Simulation summary

When cubic Mg(NO₃)₂ [Pa3̄] is calculated with r²SCAN, the rms atomic displacement of magnesium per Cartesian direction at 0 K is 0.057 angstrom, the rms atomic displacement of nitrogen per Cartesian direction at 0 K is 0.055 angstrom and the rms atomic displacement of oxygen per Cartesian direction at 0 K is 0.070 angstrom.
We ran r²SCAN on Hf3GeO8 [I-42m] and found that its rms atomic displacement of hafnium per Cartesian direction at 0 K is 0.028 angstrom, its rms atomic displacement of germanium per Cartesian direction at 0 K is 0.033 angstrom and its rms atomic displacement of oxygen per Cartesian direction at 0 K is 0.053 angstrom.
We ran r²SCAN+U on orthorhombic BaV₁₀O₁₅ [Cmce] and found that its rms atomic displacement of barium per Cartesian direction at 0 K is 0.040 angstrom, its rms atomic displacement of vanadium per Cartesian direction at 0 K is 0.037 angstrom and its rms atomic displacement of oxygen per Cartesian direction at 0 K is 0.052 angstrom.
When monoclinic Hf₂TiNi₂Pd₂As₄ [Pm] is calculated with r²SCAN, the rms atomic displacement of hafnium per Cartesian direction at 0 K is 0.030 angstrom, the rms atomic displacement of titanium per Cartesian direction at 0 K is 0.043 angstrom, the rms atomic displacement of nickel per Cartesian direction at 0 K is 0.042 angstrom, the rms atomic displacement of palladium per Cartesian direction at 0 K is 0.038 angstrom and the rms atomic displacement of arsenic per Cartesian direction at 0 K is 0.037 angstrom.
We ran r²SCAN+rVV10 on monoclinic VSe₃ [P2₁/m] and found that its rms atomic displacement of vanadium per Cartesian direction at 0 K is 0.043 angstrom and its rms atomic displacement of selenium per Cartesian direction at 0 K is 0.045 angstrom.
We ran r²SCAN on trigonal AgZnAlF₆ [P3̄1c] and found that its rms atomic displacement of silver per Cartesian direction at 0 K is 0.047 angstrom, its rms atomic displacement of zinc per Cartesian direction at 0 K is 0.047 angstrom, its rms atomic displacement of aluminum per Cartesian direction at 0 K is 0.049 angstrom and its rms atomic displacement of fluorine per Cartesian direction at 0 K is 0.065 angstrom.
We ran r²SCAN+U on La2FeAlO6 [R-3] and found that its rms atomic displacement of lanthanum per Cartesian direction at 0 K is 0.033 angstrom, its rms atomic displacement of iron per Cartesian direction at 0 K is 0.036 angstrom, its rms atomic displacement of aluminum per Cartesian direction at 0 K is 0.042 angstrom and its rms atomic displacement of oxygen per Cartesian direction at 0 K is 0.058 angstrom.
We ran r²SCAN on hexagonal BaCa₂In₆O₁₂ [P6̄] and found that its rms atomic displacement of barium per Cartesian direction at 0 K is 0.038 angstrom, its rms atomic displacement of calcium per Cartesian direction at 0 K is 0.046 angstrom, its rms atomic displacement of indium per Cartesian direction at 0 K is 0.032 angstrom and its rms atomic displacement of oxygen per Cartesian direction at 0 K is 0.056 angstrom.
We ran r²SCAN on orthorhombic Sc₄BiS₂ [Cmcm] and found that its rms atomic displacement of scandium per Cartesian direction at 0 K is 0.049 angstrom, its rms atomic displacement of bismuth per Cartesian direction at 0 K is 0.033 angstrom and its rms atomic displacement of sulfur per Cartesian direction at 0 K is 0.047 angstrom.
When ZrPO4 [Cm] is calculated with r²SCAN, the rms atomic displacement of zirconium per Cartesian direction at 0 K is 0.034 angstrom, the rms atomic displacement of phosphorus per Cartesian direction at 0 K is 0.040 angstrom and the rms atomic displacement of oxygen per Cartesian direction at 0 K is 0.060 angstrom.
When tetragonal CdBe₄Te₅ [I4̄m2] is calculated with r²SCAN+rVV10, the rms atomic displacement of cadmium per Cartesian direction at 0 K is 0.045 angstrom, the rms atomic displacement of beryllium per Cartesian direction at 0 K is 0.071 angstrom and the rms atomic displacement of tellurium per Cartesian direction at 0 K is 0.038 angstrom.
When orthorhombic Sr₂BN₂Cl [Pnma] is calculated with r²SCAN, the rms atomic displacement of strontium per Cartesian direction at 0 K is 0.044 angstrom, the rms atomic displacement of boron per Cartesian direction at 0 K is 0.061 angstrom, the rms atomic displacement of nitrogen per Cartesian direction at 0 K is 0.064 angstrom and the rms atomic displacement of chlorine per Cartesian direction at 0 K is 0.059 angstrom.
When cubic Sr₆ZrO₈ [Fm3̄m] is calculated with r²SCAN, the rms atomic displacement of strontium per Cartesian direction at 0 K is 0.040 angstrom, the rms atomic displacement of zirconium per Cartesian direction at 0 K is 0.033 angstrom and the rms atomic displacement of oxygen per Cartesian direction at 0 K is 0.058 angstrom.
We ran r²SCAN on cubic Mn₂₃C₆ [Fm3̄m] and found that its rms atomic displacement of manganese per Cartesian direction at 0 K is 0.039 angstrom and its rms atomic displacement of carbon per Cartesian direction at 0 K is 0.059 angstrom.
When tetragonal Cu₂FeGeSe₄ [I4̄2m] is calculated with r²SCAN, the rms atomic displacement of copper per Cartesian direction at 0 K is 0.053 angstrom, the rms atomic displacement of iron per Cartesian direction at 0 K is 0.048 angstrom, the rms atomic displacement of germanium per Cartesian direction at 0 K is 0.042 angstrom and the rms atomic displacement of selenium per Cartesian direction at 0 K is 0.043 angstrom.
When trigonal Ba₃TiSn₂O₉ [P3̄m1] is calculated with r²SCAN, the rms atomic displacement of barium per Cartesian direction at 0 K is 0.034 angstrom, the rms atomic displacement of titanium per Cartesian direction at 0 K is 0.038 angstrom, the rms atomic displacement of tin per Cartesian direction at 0 K is 0.028 angstrom and the rms atomic displacement of oxygen per Cartesian direction at 0 K is 0.058 angstrom.